Simulation summary

r2SCAN run on (100)-oriented CaNi₄In surface (space group F-43m), another termination finished: E_surf = 1.51 J m-2
ΔSCF with PBEsol run on (Lu₁₂)(Al₇Sc₁)(Ga₈Al₄)O₄₈:Ce garnet finished: Eem = 2.716 eV
r2SCAN run on LaCoAl₄ (space group Pmma) finished: E_f = -0.50 eV/atom
r2SCAN run on RhAl3 (space group P63/mmc) finished: density = 5.03 g/cc, E_compound − E_competing phases = 3 meV/atom, cohesive energy Ec = 4.75 eV/atom, electronic DOS g(EF) = 0.17 per eV per atom
VASP (PBEsol) run on Na/Cl co-doped MgTe (Na: 10^19.9 cm⁻³, Cl: 10^17.2 cm⁻³, growth temperature: 650 °C, anion share: 1) finished: log₁₀(p/cm⁻³) = 16.64, base-10 logarithm of the compensating charge per cubic centimeter = 18.63, log10 of the solubility limit in cm⁻³ = 16.60, dopant chemical potential relative to saturation = 0.0697 eV
r2SCAN run on Rh4As3Te2 (space group R3m) finished: theoretical energy gap = 0.00 eV
r2SCAN run on TaMo₃S₆ (space group Pm) finished: theoretical energy gap = 0.00 eV
r2SCAN+rVV10 run on (331)-oriented ScMgAu₂ surface (space group Fm-3m) finished: E_surf = 1.44 J m-2
counterpoise-corrected MP2/CBS with CCSD(T) correction for pairs run on (HF)₂(HBr)₃ system finished: relative many-body contribution to the interaction energy = 37.0 %, minimum energy to detach one molecule from the cluster = 24.2 kJ/mol
r2SCAN run on BaPdSb (space group P63/mmc), (10-12) surface finished: work function = 3.63 eV
r2SCAN run on (001)-oriented Pt₅GaP surface (space group P4/mmm) finished: work function = 5.62 eV
PBE run on (111)-oriented ThGa₂ surface (space group P4/nmm) finished: E_surf = 0.88 J m-2